compound	space group	theory	remark	highest phonon wavenumber at q = 0 (without LO–TO splitting) [cm^-1]
AgY2KO4	C2/m	GGA-PBEsol	without LO-TO splitting	493
Co4Ru	C2/m	PET-OMat-S (machine-learned potential)	without LO-TO splitting	239
Al5GaTi6	C2/m	GGA-PBEsol	without LO-TO splitting	340
IrTiO4	Cmmm	MACE-MPA-0 (machine-learned potential)	without LO-TO splitting	664